Simulation summary

At the r²SCAN+rVV10 level, HfCp2Me2 adsorbed on TiN(111), with a full layer of O in the places of the next N (coverage 1.08 per nm², intact) (remark: an idealized termination; a bond of the surface opens) shows a sum of the net atomic Bader charges over the adsorbate of 0.26 e and a work function change upon adsorption of -2.55 eV.